Computed values

## L12 Fe3Ge
LAK results
magnetization M: 2.00 μ_B/atom
expt.: saturation moment per atom = 1.65 μB (cubic L1_2 (ε1), 0 K)

## HfTi2Ag3 (P4/mmm), on the lattice of HfTi2Zn3
optB88-vdW results
magnetization M: 0.34 μ_B/atom